{"compound": "MgFe2", "space_group": "P63/mmc", "system": "(10-10) surface, 8.3 Å film", "method": "MGGAC", "workfunction [eV]": 3.88}
{"compound": "InRuZr", "system": "(010) surface slab, ~12 Å thick ({001} of the parent tetragonal lattice), outermost In replaced by Ga", "method": "hybrid DFT (HSE06)", "workfunction [eV]": 3.18}
{"compound": "AgF4Mg (001)", "space_group": "No. 14", "system": "8.1 Å thick film", "method": "r2SCAN+SOC", "workfunction [eV]": 7.07}
{"compound": "CuIrTi4 (110)", "space_group": "No. 123", "system": "4.2 Å thick film", "method": "r2SCAN+SOC", "workfunction [eV]": 4.13}